{"formula": "M'-lutetium tantalate", "xc": "r2SCAN", "G-modulus [GPa]": 70, "Young's modulus E [GPa]": 179}
{"formula": "UCo15Ga16", "sg": "Fm-3m", "xc": "r2SCAN", "G-modulus [GPa]": 65, "Young's modulus E [GPa]": 173}
{"formula": "Hf5TaN6", "sg": "C2/m", "xc": "r2SCAN", "G-modulus [GPa]": 155, "Young's modulus E [GPa]": 394}
{"formula": "CaCu3O4", "sg": "Pm-3n", "xc": "r²SCAN+U+rVV10", "G-modulus [GPa]": 71, "Young's modulus E [GPa]": 187}
{"formula": "YBe2B13", "sg": "C2/m", "xc": "r²SCAN+rVV10", "G-modulus [GPa]": 178, "Young's modulus E [GPa]": 409}
{"formula": "LaSiO3F", "sg": "P-62c", "xc": "r2SCAN", "G-modulus [GPa]": 46, "Young's modulus E [GPa]": 122}
{"formula": "KBa3(CN2)(N3)F4", "sg": "Cmme", "xc": "r²SCAN+rVV10", "G-modulus [GPa]": 19, "Young's modulus E [GPa]": 50}
{"formula": "Ta4SiB5", "sg": "Cmcm", "xc": "r2SCAN", "G-modulus [GPa]": 220, "Young's modulus E [GPa]": 525}
{"formula": "AgGa2O3(OH)", "sg": "Pmn21", "xc": "r2SCAN", "G-modulus [GPa]": 50, "Young's modulus E [GPa]": 133}
{"formula": "Ti2BC", "sg": "C2/m", "xc": "r2SCAN", "G-modulus [GPa]": 166, "Young's modulus E [GPa]": 393}
{"formula": "La4FeIr5", "sg": "C2", "xc": "r2SCAN", "G-modulus [GPa]": 23, "Young's modulus E [GPa]": 66}
{"formula": "ordered Zr0.5Ti0.5N", "sg": "R-3m", "xc": "r2SCAN", "G-modulus [GPa]": 151, "Young's modulus E [GPa]": 380}